First-principles data

Calculations on Mo2Ru3Ni (P-6m2) (+2.25% [11-20]/[1-100] shear strain) with SevenNet-l3i5 (machine-learned potential) (remark: without LO-TO splitting) yield a highest phonon wavenumber at q = 0 (without LO–TO splitting) of 236 cm^-1.